First-principles data

compound, case, functional, remark, ¹⁷O quadrupolar coupling constant C_Q [MHz]
a-InGaZnO (In:Ga:Zn = 5:1:3), "O atom (bonded to 3 In and 1 Zn; 3.38 Å from the defect) at an O vacancy holding one H (charge +1; as H on metal; the missing O was bonded to 2 In and 2 Zn; nearest metals Zn at 1.9 Å, Zn at 2.0 Å, In at 2.2 Å, In at 2.4 Å and Ga at 3.3 Å)", HSE06 on r²SCAN geometries, such values missed their lab check; a learned potential made the glass, 2.51